When Li3N (space group P6/mmm) (-1% biaxial strain in the (0001) plane) is calculated with SevenNet-l3i5+D3(BJ) (machine-learned potential), the strain energy is 1.209 meV/atom and the ⟨σ_∥⟩ (tension positive) is -1.862 GPa. We ran DFT-LDA on CuAu-I ordered InGaAs2 (+1.6% isotropic strain within the (001) plane) and found that its strain energy is 3.625 meV/atom and its ⟨σ_∥⟩ (tension positive) is 1.431 GPa. When rhombohedral Al1 Ga1 O3 (space group R-3) (-3% isotropic strain within the (0001) plane) is calculated with PET-OMat-S (machine-learned potential), the strain energy is 26.30 meV/atom and the ⟨σ_∥⟩ (tension positive) is -15.77 GPa. We ran DFT (PBEsol) on orthorhombic Al2 As3 In4 P3 (space group Pmm2) (-2% isotropic strain within the (001) plane) and found that its strain energy is 5.978 meV/atom and its ⟨σ_∥⟩ (tension positive) is -1.950 GPa. We ran SevenNet-0 (machine-learned potential) on tetragonal Nb3 Si1 (space group I-4) (-0.75% isotropic strain within the (001) plane) and found that its strain energy is 1.262 meV/atom and its ⟨σ_∥⟩ (tension positive) is -1.587 GPa. When rhombohedral Be1 Cd3 S3 Se1 (space group R3m) (+4.5% shear, axes [1-100] and [11-20]) is calculated with DFT (PBEsol), the strain energy is 3.705 meV/atom and the shearing stress is 1.175 GPa. When h-BN (+0.5% isotropic strain within the (0001) plane) is calculated with optB88-vdW, the strain energy is 1.585 meV/atom and the ⟨σ_∥⟩ (tension positive) is 5.146 GPa. When AlN (space group F-43m) (+1% uniaxial strain along [001]) is calculated with DFT (PBE), the strain energy is 0.595 meV/atom and the uniaxial stress (tension positive) is 1.859 GPa. When rock-salt CaS (space group Fm-3m) (-1.5% biaxial strain in the (001) plane) is calculated with PET-MAD-S 1.6 (machine-learned potential), the strain energy is 5.131 meV/atom and the ⟨σ_∥⟩ (tension positive) is -2.455 GPa. We ran MACE-MPA-0 (machine-learned potential) on cubic Al4 Cu1 Mg1 O8 (space group F-43m) (+2% strain applied along the [001] axis) and found that its strain energy is 1.817 meV/atom and its uniaxial stress (tension positive) is 3.026 GPa. We ran PET-OMAD-S (machine-learned potential) on Mg2CdZn2O5 (space group R3m) (+3% uniaxial strain along [0001], other dimensions held) and found that its strain energy is 7.430 meV/atom and its uniaxial stress (tension positive) is 6.328 GPa. We ran Stillinger-Weber (force field) on monoclinic Cd1 S1 Se2 Zn2 (space group Cm) (+1% strain applied along the [100] axis) and found that its strain energy is 0.694 meV/atom and its uniaxial stress (tension positive) is 0.965 GPa. We ran DFT-LDA on GeSi2N4 (space group R3m) (+3.6% biaxial strain in the (11-20) plane) (remark: doubtful) and found that its strain energy is 46.47 meV/atom. When Ge3As4 (space group I-43d) (+0.8% biaxial strain in the (001) plane) is calculated with r2SCAN meta-GGA, the strain energy is 0.376 meV/atom and the ⟨σ_∥⟩ (tension positive) is 0.371 GPa. We ran DFT (PBEsol) on monoclinic Mg5 O6 Zn1 (space group C2/m) (-1.2% isotropic strain within the (001) plane) and found that its strain energy is 2.998 meV/atom and its ⟨σ_∥⟩ (tension positive) is -4.226 GPa. We ran PET-MAD-S 1.6 (machine-learned potential) on trigonal C1 Ge3 (space group P3m1) (+1.5% shear, axes [1-100] and [0001]) and found that its strain energy is 0.633 meV/atom and its shearing stress is 0.822 GPa. We ran PET-OMAD-S+D3(BJ) (machine-learned potential) on orthorhombic Nb1 O10 Ta3 (space group Amm2) (-1.2% isotropic strain within the (001) plane) and found that its strain energy is 2.456 meV/atom and its ⟨σ_∥⟩ (tension positive) is -1.996 GPa. When rhombohedral Mg1 O2 Zn1 (space group R-3m) (-3% isotropic strain within the (0001) plane) is calculated with DFT (PBEsol), the strain energy is 20.95 meV/atom and the ⟨σ_∥⟩ (tension positive) is -12.04 GPa. We ran DFT (PBEsol) on monoclinic Bi2 Ge1 Sn1 Te5 (space group Cm) (+1.2% strain applied along the [100] axis) and found that its strain energy is 0.712 meV/atom and its uniaxial stress (tension positive) is 0.616 GPa. We ran r2SCAN+D3(BJ)-ATM on orthorhombic K2 S3 (space group Cmc2_1) ((001) in-plane biaxial strain of +3%, no out-of-plane cell relaxation) and found that its strain energy is 7.390 meV/atom and its ⟨σ_∥⟩ (tension positive) is 1.373 GPa. When rock-salt LaSb (space group Fm-3m) (-1% biaxial strain in the (001) plane) is calculated with DFT (PBE), the strain energy is 3.185 meV/atom and the ⟨σ_∥⟩ (tension positive) is -1.467 GPa. We ran MACE-MPA-0 (machine-learned potential) on monoclinic Fe3 Mn1 (space group C2/m) (+0.75% strain applied along the [100] axis) and found that its strain energy is 0.468 meV/atom and its uniaxial stress (tension positive) is 1.787 GPa. We ran DFT (PBE) on monoclinic Ge1 O4 Si1 (space group C2) (+4.5% isotropic strain within the (001) plane) and found that its strain energy is 13.54 meV/atom and its ⟨σ_∥⟩ (tension positive) is 3.046 GPa. We ran Tersoff (force field) on As1 Ga1 (-1% strain applied along the [001] axis) and found that its strain energy is 0.679 meV/atom and its uniaxial stress (tension positive) is -0.956 GPa. We ran PET-OMAD-S (machine-learned potential) on orthorhombic O2 Si1 (space group Fddd) (+1% isotropic strain within the (001) plane) and found that its strain energy is 1.074 meV/atom and its ⟨σ_∥⟩ (tension positive) is 1.241 GPa. We ran PET-OMat-S (machine-learned potential) on tetragonal Ga1 Hg2 Ni3 (space group P4/mmm) (+1.5% strain applied along the [110] axis) and found that its strain energy is 1.026 meV/atom and its uniaxial stress (tension positive) is 1.518 GPa. When Cd3Mg4O7 (space group Imm2) (+0.5% uniaxial strain along [010]) is calculated with PET-OMat-S (machine-learned potential), the strain energy is 0.098 meV/atom and the uniaxial stress (tension positive) is 0.456 GPa. We ran AM05 on WO3 (space group Pm-3m) (-0.5% biaxial strain in the (001) plane) and found that its strain energy is 1.721 meV/atom and its ⟨σ_∥⟩ (tension positive) is -3.577 GPa. When breithauptite (NiSb) (space group P6_3/mmc) (+1.5% isotropic strain within the (0001) plane) is calculated with PET-OMat-S (machine-learned potential), the strain energy is 3.492 meV/atom and the ⟨σ_∥⟩ (tension positive) is 2.188 GPa. When Al2PAs (space group R3m) (+2.4% biaxial strain in the (0001) plane) is calculated with WC, the strain energy is 12.77 meV/atom and the ⟨σ_∥⟩ (tension positive) is 3.840 GPa. When tetragonal Co1 Fe6 Pt1 (space group P4/mmm) (under uniaxial strain of -3.6% in the [110] direction, other dimensions fixed) is calculated with EAM (force field), the strain energy is 13.17 meV/atom and the uniaxial stress (tension positive) is -10.28 GPa. When orthorhombic Cr1 Mo7 N8 (space group Pmm2) (-1.2% isotropic strain within the (001) plane) is calculated with MACE-MPA-0 (machine-learned potential), the strain energy is 7.085 meV/atom and the ⟨σ_∥⟩ (tension positive) is -9.832 GPa.